Calculated properties

crystal	symmetry	theory	remark	result
Ag2HgSnSeS3	No. 8	r²SCAN with spin–orbit coupling	The undoped crystal's own electrons and holes change the coefficient by 10 μV/K or more up to 10¹⁸ per cm³ at 300 K, up to 10¹⁹ at 600 K and up to 10²⁰ at 900 K, and the second set's often at heavier doping and lower temperature too. Those values, of which some even have their sign reversed, hang on the gap, and on giving electrons and holes the same relaxation time. r2SCAN usually makes a gap too narrow. HSE06 gives these bands a gap of 0.83 eV	n_i at 300 K 5.8e+16 cm^-3; n_i at 600 K 1.7e+18 cm^-3; n_i at 900 K 7.4e+18 cm^-3
AgAlTeSe	I212121	r²SCAN with spin–orbit coupling	-	n_i at 900 K 3.8e+15 cm^-3
TlSe-type InGaSe2	-	r²SCAN with spin–orbit coupling	The undoped crystal's own electrons and holes change the coefficient by 10 μV/K or more up to 10²⁰ per cm³ at 300 K, up to 10²⁰ at 600 K and up to 10²⁰ at 900 K, and the second set's often at heavier doping and lower temperature too. Those values hang on the overlap, and on giving electrons and holes the same relaxation time. r2SCAN can close a real gap. HSE06 gives these bands a gap of 0.10 eV	n_i at 300 K 2.6e+19 cm^-3; n_i at 600 K 4.6e+19 cm^-3; n_i at 900 K 7.2e+19 cm^-3
NbRhSn	F-43m	HSE06 with spin–orbit coupling	-	n_i at 900 K 6.9e+16 cm^-3
Ag2HgSiSeS3	No. 8	HSE06 with spin–orbit coupling	-	n_i at 900 K 1.3e+16 cm^-3
Cu2SiSe2S	No. 36	HSE06 with spin–orbit coupling	-	n_i at 900 K 1.3e+15 cm^-3
MgB2C2	No. 58	r²SCAN with spin–orbit coupling	-	n_i at 900 K 8.8e+15 cm^-3
BiSbTe	Pnma	HSE06 with spin–orbit coupling	-	n_i at 300 K 3e+19 cm^-3; n_i at 600 K 6.5e+19 cm^-3; n_i at 900 K 1.2e+20 cm^-3
NiPd3S4	No. 84	r²SCAN with spin–orbit coupling	The undoped crystal's own electrons and holes change the coefficient by 10 μV/K or more up to 10¹⁸ per cm³ at 300 K, up to 10²⁰ at 600 K and up to 10²¹ at 900 K, and the second set's often at heavier doping and lower temperature too. Those values, of which some even have their sign reversed, hang on the gap, and on giving electrons and holes the same relaxation time. r2SCAN usually makes a gap too narrow. HSE06 gives these bands a gap of 1.06 eV	n_i at 300 K 2e+17 cm^-3; n_i at 600 K 1.2e+19 cm^-3; n_i at 900 K 6.1e+19 cm^-3
LuPdAs	No. 189	HSE06 with spin–orbit coupling	-	n_i at 300 K 1.5e+20 cm^-3; n_i at 600 K 2.1e+20 cm^-3; n_i at 900 K 3e+20 cm^-3
Sr8Sb4OF2	No. 139	r²SCAN with spin–orbit coupling	-	n_i at 600 K 4.1e+14 cm^-3; n_i at 900 K 3.7e+16 cm^-3
AgHgSbSe2	No. 11	r²SCAN with spin–orbit coupling	The undoped crystal's own electrons and holes change the coefficient by 10 μV/K or more up to 10¹⁸ per cm³ at 300 K, up to 10¹⁹ at 600 K and up to 10²⁰ at 900 K, and the second set's often at heavier doping and lower temperature too. Those values, of which some even have their sign reversed, hang on the gap, and on giving electrons and holes the same relaxation time. r2SCAN usually makes a gap too narrow. HSE06 gives these bands a gap of 0.33 eV	n_i at 300 K 2e+17 cm^-3; n_i at 600 K 7.2e+18 cm^-3; n_i at 900 K 3.6e+19 cm^-3
SrGaGeH	No. 156	HSE06 with spin–orbit coupling	-	n_i at 600 K 3.4e+15 cm^-3; n_i at 900 K 1.6e+17 cm^-3
monoclinic NiP2	No. 15	r²SCAN with spin–orbit coupling	The undoped crystal's own electrons and holes change the coefficient by 10 μV/K or more up to 10¹⁹ per cm³ at 600 K and up to 10²⁰ at 900 K, and the second set's often at heavier doping and lower temperature too. Those values, of which some even have their sign reversed, hang on the gap, and on giving electrons and holes the same relaxation time. r2SCAN usually makes a gap too narrow	n_i at 300 K 3.8e+15 cm^-3; n_i at 600 K 1.4e+18 cm^-3; n_i at 900 K 1.4e+19 cm^-3
BaAuScSe3	No. 11	r²SCAN with spin–orbit coupling	The undoped crystal's own electrons and holes change the coefficient by 10 μV/K or more up to 10¹⁹ per cm³ at 600 K and up to 10²⁰ at 900 K, and the second set's often at heavier doping and lower temperature too. Those values, of which some even have their sign reversed, hang on the gap, and on giving electrons and holes the same relaxation time. r2SCAN usually makes a gap too narrow. HSE06 gives these bands a gap of 0.87 eV	n_i at 300 K 1e+16 cm^-3; n_i at 600 K 1.4e+18 cm^-3; n_i at 900 K 9.2e+18 cm^-3
HfZrSeS5	No. 6	HSE06 with spin–orbit coupling	-	n_i at 900 K 3.4e+15 cm^-3
Fe2P-type Pd2Ge	-	HSE06 with spin–orbit coupling	-	n_i at 300 K 2.6e+21 cm^-3; n_i at 600 K 2.6e+21 cm^-3; n_i at 900 K 2.7e+21 cm^-3
SrIn2P2	No. 194	r²SCAN with spin–orbit coupling	The undoped crystal's own electrons and holes change the coefficient by 10 μV/K or more up to 10¹⁸ per cm³ at 900 K, and the second set's often at heavier doping and lower temperature too. Those values hang on the gap, and on giving electrons and holes the same relaxation time. r2SCAN usually makes a gap too narrow. HSE06 gives these bands a gap of 1.03 eV	n_i at 600 K 3.6e+15 cm^-3; n_i at 900 K 1.6e+17 cm^-3
BaHgSn	No. 194	r²SCAN with spin–orbit coupling	The undoped crystal's own electrons and holes change the coefficient by 10 μV/K or more up to 10²⁰ per cm³ at 300 K, up to 10²⁰ at 600 K and up to 10²⁰ at 900 K, and the second set's often at heavier doping and lower temperature too. Those values, of which some even have their sign reversed, hang on the overlap, and on giving electrons and holes the same relaxation time. r2SCAN can close a real gap. HSE06 gives these bands no gap	n_i at 300 K 5.8e+19 cm^-3; n_i at 600 K 9.6e+19 cm^-3; n_i at 900 K 1.5e+20 cm^-3
CuScZrSe4	No. 74	r²SCAN with spin–orbit coupling	The undoped crystal's own electrons and holes change the coefficient by 10 μV/K or more up to 10¹⁹ per cm³ at 300 K, up to 10²⁰ at 600 K and up to 10²⁰ at 900 K, and the second set's often at heavier doping and lower temperature too. Those values, of which some even have their sign reversed, hang on the overlap, and on giving electrons and holes the same relaxation time. r2SCAN can close a real gap. HSE06 gives these bands a gap of 0.31 eV	n_i at 300 K 1.2e+19 cm^-3; n_i at 600 K 3e+19 cm^-3; n_i at 900 K 6.2e+19 cm^-3
anti-Ruddlesden-Popper Sr4Sb2O	No. 139	HSE06 with spin–orbit coupling	-	n_i at 900 K 7.6e+15 cm^-3
antiperovskite Sr3BiN	-	r²SCAN with spin–orbit coupling	The undoped crystal's own electrons and holes change the coefficient by 10 μV/K or more up to 10¹⁸ per cm³ at 600 K and up to 10¹⁹ at 900 K, and the second set's often at heavier doping and lower temperature too. Those values hang on the gap, and on giving electrons and holes the same relaxation time. r2SCAN usually makes a gap too narrow. HSE06 gives these bands a gap of 0.58 eV	n_i at 300 K 4.9e+15 cm^-3; n_i at 600 K 5.5e+17 cm^-3; n_i at 900 K 3.8e+18 cm^-3
Ba3In2O5Se	P4/mmm	r²SCAN with spin–orbit coupling	The undoped crystal's own electrons and holes change the coefficient by 10 μV/K or more up to 10¹⁹ per cm³ at 900 K, and the second set's often at heavier doping and lower temperature too. Those values hang on the gap, and on giving electrons and holes the same relaxation time. r2SCAN usually makes a gap too narrow. HSE06 gives these bands a gap of 1.31 eV	n_i at 600 K 1.6e+16 cm^-3; n_i at 900 K 4e+17 cm^-3
BaNiN3	No. 12	HSE06 with spin–orbit coupling	-	n_i at 900 K 3.3e+16 cm^-3